At the PBEsol on HSE06 geometries level, O in an interstitial position next to substitutional N in Ge (at the measured lattice, charge 0, spin 1/2, about C1 symmetry, nucleus: Ge with 4 Ge at 2.45 Å, 6.17 Å from the atom with the most spin) (remark: the isotropic part lacks core polarization) shows a ⁷³Ge Fermi contact hyperfine interaction of -12.3 MHz and a ⁷³Ge anisotropic hf coupling A_aniso (A∥ = A_iso + 2A_aniso) of -0.91 MHz.

According to PBEsol on HSE06 geometries, an Ir-on-Ge substitution in rutile GeO2 [P42/mnm, no. 136] (charge +1, spin 1, about D2h symmetry, nucleus: Ge with 6 O at 1.87 to 1.95 Å, 3.47 Å from the atom with the most spin, mean of 4 alike) (remark: the isotropic part lacks core polarization) has a ⁷³Ge Fermi contact hyperfine interaction of 1.10 MHz and a ⁷³Ge anisotropic hf coupling A_aniso (A∥ = A_iso + 2A_aniso) of -0.02 MHz.